[r2SCAN+SOC] HfSrP₂ in R3m, #160, (112̄0) facet, film 5.7 angstroms in thickness: electron affinity = 3.36 eV
[rev-vdW-DF2] LaH₂I in P3̄m1, #164, ultrathin sheet, 2 layers thick: electron affinity = 3.98 eV